## Ga5N3As2 (C2)
DFT-LDA results
remark: doubtful: it includes the strain energy of another functional's geometry
ΔHf: -0.41 eV atom⁻¹

## CrPd3Au (C2/c, #15)
PET-OMat-S (machine-learned potential) results
remark: not the ground state
V/N: 15.6 Å^3/atom